First-principles data

quartz (SiO₂) (No. 154), copper-for-silicon substitution (CuSi), charge +1, spin 2, about C2 symmetry, nucleus: Cu with 4 O at 1.74 to 1.99 Å, part of the defect and with the most spin | DD-PBE0 on HSE06 geometries (remark: a lower, rearranged state exists) | net spin within the atom's Voronoi cell 0.982 electrons
reaction [Ni(H₂O)₆]²⁺ + SO₄²⁻ ⇌ [Ni(SO₄)(H₂O)₅] + H₂O in aqueous solution, ligand, in any protonation state: sulfate | PBE0-D3(BJ)/SMD//B3LYP-D4 with 12 explicit outer waters (remark: the same calculation in ωB97M-V/SMD missed its lab check; the method's mean absolute error on like measurements is 2.2 log units) | log K for binding at 25 °C 5.2
gas-phase dissociation TaCl4(acac)⁺ → TaCl3(acac)⁺ + Cl, acac: acetylacetonato | ωB97M-V//ωB97X-D3(BJ) (remark: not checked against measurements) | ΔE of dissociation at 0 K 1.06 eV
TiIrGe (Pnma), r2SCAN structure, axes b < a < c | HSE06 + Boltzmann transport with a constant mean free path (remark: not checked against measurements) | three-axis average of the transverse orbital MR at a field-mean free path product of 100 T nm 0.87 % | three-axis average of the transverse orbital MR at a field-mean free path product of 1000 T nm 32 % | orbital Δρ/ρ (B ∥ I, three-axis average, Bℓ = 100 T nm) 0.65 % | orbital Δρ/ρ (B ∥ I, three-axis average, Bℓ = 1000 T nm) 18 %
substitutional Cl on the Sc site at the Al₃Sc(111)/Ti(0001) coincidence interface, 1 solute per 0.87 nm², 1:4 surface unit cell match, twist angle 0°, Ti strain -1.6% and -1.6% | RPBE (remark: the same calculation in r2SCAN missed its lab check; an idealized interface, with no sites tried inside the Ti; the conductor would break within itself first) | change in Griffith work of interfacial separation per solute atom (Rice-Wang, negative if embrittling), solute on the titanium fracture surface -1.47 eV
rutile SnO₂ (No. 136), hydrogen-for-oxygen substitution (HO), growth conditions chosen to minimise the dopant's formation energy, chemical potentials of -0.71 eV (H) and -2.81 eV (O) referenced to the elements | r2SCAN with HSE06 band edges (remark: not checked against measurements) | formation energy in the +1 charge state with the Fermi level at the valence band maximum -0.84 eV | energy of defect formation with the Fermi level at the gap centre 0.58 eV
clean (111) facet of Cu, reaction MoCl5 → MoCl5* (between the inhibitors) at a full inhibitor layer of acetic acid (bound by AcOH → C2H3O2* + ½ H2; 6.7 per nm²), less one molecule per cell,, 1.48 nm² supercell, gas pressure 10 Pa | transition-state theory on r2SCAN+rVV10 (remark: not checked against measurements; from a constrained structure, not a true saddle; the adsorbed precursor is ionized, so this holds only at about one per cell; the inhibitors move aside, over an unknown barrier; the product can fall back, so it assumes a further step that takes 1 s; the top may be a constrained point on the way into the layer; with estimated vibrations) | log10 of the net turnover frequency in s⁻¹ at 250 °C, neglecting competing reactions 4.1 | log10 of the net turnover frequency in s⁻¹ at 400 °C, neglecting competing reactions 4.0 | log10 of the net turnover frequency in s⁻¹ at 550 °C, neglecting competing reactions 1.5
H interstitial defect in amorphous InGaZnO₄ | DFT-r2SCAN (remark: a learned potential made the glass; not checked against measurements) | standard deviation over sites of the lowest single-hop barrier for proton transfer to another O, charge +1 0.25 eV
the reaction Al(CH3)3* + TiI4* → Al(CH3)3I* + TiI3* on Al-terminated γ-TiAl(110) | rev-vdW-DF2 (remark: the saddle is only one stage's, and another may be higher; DFT didn't follow the whole path) | r(Ti···I) of the scissile bond in the transition structure 4.52 Å | length of the forming Al-I bond in the transition state 2.98 Å | magnitude of the imaginary vibrational wavenumber at the saddle point, slab kept rigid 15 cm^-1 | q_ads(TS), net Bader charge -1.43 e
gas-phase reaction SiCl(CH3)3 + Si(NH2)(OSiH3)3 → Si(CH3)3(NH2) + SiCl(OSiH3)3, second reactant: a molecular model of an amino group on oxide; surface modeled: silicon oxynitride | r2SCAN-D4//ωB97X-D3(BJ) (remark: not checked against measurements) | ΔHTS (298 K, singlet, step 1 of 2, vs. separated reactants) 78.3 kJ mol⁻¹
diamond cubic Si (Fd-3m), Au on Si's site next to interstitial H, charge 0, spin 1, about Cs symmetry, nucleus: H with 1 Si at 1.69 Å and 1 Au at 1.71 Å, part of the defect, 1.71 Å from the atom with the most spin | r2SCAN on HSE06 geometries (remark: the ground state is unsure) | ¹H isotropic hyperfine coupling constant -13.2 MHz | ¹H anisotropic hyperfine constant b (A∥ = a + 2b) 1.28 MHz | net spin within the atom's Voronoi cell 0.046 electrons
the reaction AlH(CH3)2F* → AlH(CH3)F* + CH3* on Al-terminated Al3Ta(110) | RPBE//rev-vdW-DF2 | intrinsic activation energy of the surface step, from the adsorbed reactant 1.19 eV
one Rh atom on substrate-free graphene with a V6 hole (one C6 ring removed) and one F attached to each of its 6 rim atoms | r2SCAN+rVV10 (remark: this method missed its lab check; a lower state that displaces an atom of the sheet isn't counted) | binding energy at the most stable site, relative to the free atom (positive = bound) 1.84 eV | most favourable site energy per Rh atom relative to bulk Rh 3.95 eV | energy of the lowest-energy site referenced to the adatom on the pristine sheet -0.45 eV
Si (Fd-3m) doped with 1.56 at.% substitutional As (7.7×10²⁰ cm⁻³), periodic dopants in the neutral charge state, lattice vectors of the r2SCAN-relaxed undoped host, spin-orbit effects omitted | LAK on r2SCAN geometries (remark: the same calculation in HSE06 missed its lab check) | Fermi level relative to the valence band maximum 1.339 eV | m*e,opt 0.387 mₑ | intraband plasma frequency 1.66 eV
Ce-doped t-Hf₀.₅Zr₀.₅O₂ (P42/nmc, 6.25% Ce on cation sites), on a (001) polar-phase template at -3% epitaxial strain, in its own energetically favored orientation, one Hf₁₅Zr₁₅Ce₂O₆₄ quasirandom configuration | DFT-PBEsol (remark: not checked against measurements) | orientationally averaged ε∞ 5.55
4H-SiC, carbon self-interstitial (Cᵢ), 4H polytype, charge -1, spin 1/2, about Cs symmetry, nucleus: C with 4 Si at 1.85 to 1.89 Å, 2.8 Å from the atom with the most spin, mean of 2 alike | DFT-HSE06 | ¹³C hyperfine tensor eigenvalue with the smallest absolute value 13.1 MHz | ¹³C hyperfine tensor eigenvalue with the second-largest absolute value 13.3 MHz | A(¹³C) principal value (largest in magnitude) 19.1 MHz | core polarisation term of the ¹³C isotropic HFCC -1.38 MHz
dissociation of adsorbed CCHC(C)CHO into adsorbed CCHC(C)CO and H on Ru(10-11) | optB88-vdW//rev-vdW-DF2 (remark: not checked against measurements) | reaction energy relative to isolated adsorbed species, without coadsorbate interactions 0.19 eV
aqueous cleavage of the Si-O bond of SiF2-O in the ring SiF2O(SiH2O)3 (a cluster model of SiO2) by water (helped by H3PO4), 1 M etchant, 3 more waters treated explicitly, associative channel | r2SCAN-D4/SMD//B3LYP-D4 (remark: this method missed its lab check; the change with temperature is unreliable) | log10 of the reaction rate per bond in 1/s from the Eyring equation at 80 °C with 1 M etchant 4.2 | log10 of the reaction rate per bond in 1/s from the Eyring equation at 160 °C with 1 M etchant 3.8
C₂H₅* → CH₃* + CH₂* on the Si-terminated ZrSi₂(021) surface (c < a < b) | rev-vdW-DF2 (remark: this method missed its lab check) | intrinsic activation energy of the surface step, from the adsorbed reactant 2.26 eV
Ta substituting for one Mo atom at a depth of 1.2 Å in Si-terminated hexagonal MoSi₂(10-11) | RPBE on rescaled rev-vdW-DF2 geometries (remark: the same calculation in rev-vdW-DF2 missed its lab check on pure metals) | substitution energy E_sub (Ta on the Mo site, elemental solid reference states) 0.18 eV | energy of segregation from the corresponding site 4.6 Å deep to this site (negative if favorable) 0.07 eV
beta-Si₃N₄, vacancy–germanium defect pair (VSi–GeSi), charge -1, spin 1/2, about C1 symmetry, nucleus: Si with 4 N at 1.69 to 1.74 Å, 1.69 Å from the atom with the most spin | r2SCAN on HSE06 geometries | net spin within the atom's Voronoi cell 0.007 electrons
dissociative electron ionisation of an isolated RuO₂Br molecule giving neutral RuOBr, O⁺ and 2 outgoing electrons | PBE0-D3(BJ)//ωB97X-D3(BJ) (remark: not checked against measurements; a ground state's spin is unsure) | 0 K thermochemical limit for the reaction 18.56 eV
HfZrO4 (Pc), interstitial W, an ordered alloy, in the lowest form on its migration path | DFT-PBEsol (remark: a rival form or path lies close; not checked against measurements) | minimum eigenvalue of the elastic dipole tensor P(q = +2), electron chemical potential at the VBM (positive for a defect that expands the host) 14.2 eV | middle of the three eigenvalues of the elastic dipole P, charge state q = +2, Fermi level pinned at the VBM, P > 0 for expansion 23.1 eV | maximum eigenvalue of the elastic dipole tensor Pij for q = +2 and EF = E_VBM (positive = expansive) 27.6 eV
the reaction 1/2 Rh(s) + N2O(g) → 1/2 RhO2(s) + N2(g) | RPBE//rev-vdW-DF2 (remark: not checked against measurements) | E_elec(products) − E_elec(reactants) -1.31 eV | ΔrG at 200 °C, pi = 1 bar for every gas -1.25 eV | ΔrG at 300 °C, pi = 1 bar for every gas -1.23 eV | ΔrG at 400 °C, pi = 1 bar for every gas -1.21 eV
aqueous [VCl2(H2O)4]⁺, octahedral, triplet | B3LYP-D4/C-PCM with no outer waters | largest harmonic wavenumber 3800 cm^-1
Ir (Fm-3m), randomly placed interstitial O atoms, 2.9 per 100 lattice sites, atoms at rest, averaged over directions | PBEsol + Kubo-Greenwood (remark: not checked against measurements) | ρ0 14.3 μΩ-cm | specific residual resistivity of the defects ρ0/c 5.0 μΩ cm per % of sites
gaseous GeF(dmamp), name: (1-dimethylamino-2-methyl-2-propoxo)fluorogermanium | ωB97M-V//ωB97X-D3(BJ) (remark: not checked against measurements) | ionisation energy (vertical) 8.78 eV | adiabatic ionisation energy 8.13 eV
amorphous Ga-Zn oxide (Ga:Zn = 1:1), O atom (bonded to 1 Ga and 2 Zn; 3.77 Å from the defect) at an O vacancy (charge 0; the missing O was bonded to 1 Ga and 3 Zn; nearest metals Ga at 1.6 Å, Zn at 1.8 Å, Zn at 2.5 Å, Zn at 2.7 Å and Ga at 3.6 Å) | LAK on r2SCAN geometries (remark: such values missed their lab check; a learned potential made the glass) | ¹⁷O quadrupolar coupling constant C_Q 4.77 MHz
wurtzite BeO (P63mc), Ge on Be's site | DFT-r2SCAN | unpaired-spin count for q = +2 0.0 | unpaired-spin count for q = +1 1 | unpaired-spin count for q = 0 0.0 | unpaired-spin count for q = -1 1 | unpaired-spin count for q = -2 0.0 | unpaired-spin count for q = -3 1
Cu single atom on pristine 1H-phase MoS₂ monolayer, free-standing | r2SCAN+rVV10 (remark: this method missed its lab check) | binding energy at the most stable site, relative to the free atom (positive = bound) 1.78 eV | saddle-point energy for passing through, measured from the free-atom limit 2.28 eV | most favourable site energy per Cu atom relative to bulk Cu 2.36 eV | ΔETS for passing through the sheet (ref. bulk Cu) 6.41 eV
RuO₂I + I channel of gas-phase RuO₂I₂ dissociation | CCSD(T)//ωB97X-D3(BJ) (remark: not checked against measurements; some of this molecule's thresholds have a large triples correction) | bond dissociation energy D_0 1.57 eV
step H₂(ad) + Cl(ad) → HCl(ad) + H(ad) on the Si termination of IrSi(011) (axis convention b < a < c) | rev-vdW-DF2 (remark: this method missed its lab check) | ETS − EIS, with the reactants adsorbed separately as the initial state 0.94 eV